VNiB3 (Cmcm) was studied in PBEsol, where its bulk modulus K equals 292 GPa. ZrFeSi (Pnma, No. 62) was studied in r2SCAN, where its bulk modulus K equals 152 GPa. V7S13 (P1) was studied in r2SCAN, where its bulk modulus K equals 47 GPa. GeSiSb2As2 (P3m1, No. 156) was studied in r2SCAN, where its bulk modulus K equals 21 GPa. Within r2SCAN+rVV10, InSb2Te4 (R-3m, No. 166) is found to have a bulk modulus K of 34 GPa. Within r2SCAN, Bi3SnTa3WO16 (P-1, No. 2) is found to have a bulk modulus K of 99 GPa. MgIn2Sb2Te (Cmc21, No. 36) was studied in r2SCAN+rVV10, where its bulk modulus K equals 42 GPa. CsCu3O4 (Cmmm, No. 65) was studied in r2SCAN, where its bulk modulus K equals 52 GPa. Within r2SCAN+rVV10, RbKPbSnBr2Cl4 (P21/m, No. 11) is found to have a bulk modulus K of 24 GPa. Within r2SCAN, LiReO4 (P-1, No. 2) is found to have a bulk modulus K of 29 GPa. Rb2RuBr6 (Fm-3m, No. 225) was studied in r2SCAN+rVV10, where its bulk modulus K equals 18 GPa. Co3Al2O6 (C2/m) was studied in r2SCAN+U, where its bulk modulus K equals 170 GPa.